DFT results

| Formula | Space group | System | Method | Remark | Result |
|---|---|---|---|---|---|
| In4P3Sb | Pmm2 | As substituting for P (site 1 of 2), 1 in 12 | DFT (LDA) | - | calculated gap between the highest occupied and lowest unoccupied levels 0.000 eV |
| tetragonal SiS2 | I-42d, No. 122 | Cu-on-Si substitution, sublattice concentration 1/8 | SCAN | doubtful: it includes the strain energy of another functional's geometry | energy of substitution 4.16 eV |
| GaAlPSb | P3m1 | neutral Sb-on-P antisite (site 1 of 3), 48-atom cell | DFT (r2SCAN) | - | average outward displacement of the defect's nearest neighbors 0.168 Å; maximum atomic displacement in the host lattice 0.200 Å |
| NbVO5 | P-1 | - | DFT-PBEsol | - | atomic volume 11.0 Å3/atom |
| LaNi2Zn5 | Immm, No. 71 | (010) facet, film 7.2 angstroms in thickness | r2SCAN+rVV10 | - | calculated bandgap 0.00 eV |
| ordered RbCl0.2I0.8 | Immm, No. 71 | - | DFT-PBEsol | - | atomic volume 45.7 Å3/atom |
| Cu4PbGeS4Se2 | Cm, No. 8 | - | DFT (r2SCAN) | - | calculated bandgap 0.00 eV |
| cubic inverse perovskite Ca3GeO | - | Te-on-Ge substitution, sublattice concentration 1/8 | r2SCAN+rVV10 | doubtful: the k-mesh, or the interpolation on it, may be too coarse | energy of substitution -0.40 eV |
| CaY3Si8 | P-4m2, No. 115 | neutral vacant Y site (site 2 of 2), supercell size: 48 atoms | optPBE-vdW | - | near-Fermi-level density of states (DOS, window half-width ≈ 0.4 eV) 0.361 states/eV per atom |
| NaCr5Se8 | C2/m, No. 12 | neutral interstitial Se, pure-element reservoirs, 28-atom supercell | DFT (r2SCAN) | - | E_form 1.35 eV |
| Ta7Mo | Cmmm, No. 65 | Hf-on-Ta substitution (next to 8 Ta), x_Hf = 7.14% | hybrid DFT (HSE06) | - | near-Fermi-level density of states (DOS, window half-width ≈ 0.4 eV) 0.994 states/eV per atom |
| Nb2Mo2S3Se5 | Cm | sheet, 2 layers | HSE06+D3(BJ) | - | calculated minimum vertical band gap 0.387 eV |
| Mg3Y3IrZn2 | P31m | neutral Zn-on-Y antisite, 27-atom cell | r2SCAN+SOC | - | near-Fermi-level density of states (DOS, window half-width ≈ 0.4 eV) 0.769 states/eV per atom |
| CaPdGa2Ge | I4mm, No. 107 | (100) facet, film 6.2 angstroms in thickness | PBEsol+SOC | - | calculated bandgap 0.00 eV |
| AlNbO4 | P21212, No. 18 | (010) facet, film 9.9 angstroms in thickness | TASK | - | E_vac − E_CBM 3.30 eV |
| luzonite Cu3AsS4 | - | Au-on-Cu substitution (site 1 of 2), sublattice concentration 1/12 | DFT-PBEsol | - | near-Fermi-level density of states (DOS, window half-width ≈ 0.4 eV) 0.282 states/eV per atom |